compound	case	theory	remark	result
reaction CH2C(C)CH2* → CH2CCH2* + C* on Al-terminated θ-CuAl2(001)	-	harmonic transition-state theory on optB88-vdW//rev-vdW-DF2	the same calculation in rev-vdW-DF2 missed its lab check on barriers; the saddle has no imaginary mode on a rigid slab; a much lower path may exist	300 °C reverse rate constant per site at unit coverages, log10(k/s⁻¹) 1.4
reaction PhEt* + O* → cyclo[C(CHCH3)CHCHCHCHCH]* + OH* on Mo(321)	PhEt: ethylbenzene	RPBE//rev-vdW-DF2	not checked against measurements	reaction energy for separately adsorbed reactants and products -0.14 eV
brookite TiO2 with 1 Al for Ti and 1 P for Ti in 16 formula units	minimum-energy configuration among those examined, at zero applied stress	DFT-LDA	the same calculation in r2SCAN+rVV10 missed its lab check; the rutile cell can't hold a distortion that may lower it; these methods wrongly put other TiO2 phases below rutile; the brookite cell's phonons weren't tested	energy relative to rutile -42.0 meV per formula unit
aqueous cleavage of the Si-O bond of SiF-O at a corner of the cage Si4O6, whose other corners bear H (a cluster model of SiO2) by HF with H3O⁺	associative mechanism, 3 additional explicit waters, preformed etchant complex at 1 mol/L	LC-ωPBE-D3(BJ)/SMD//B3LYP-D4	this method missed its lab check; the change with temperature is unreliable	log10(k_Eyring/s⁻¹) per bond at 80 °C with 1 mol/L pre-associated etchant 3.9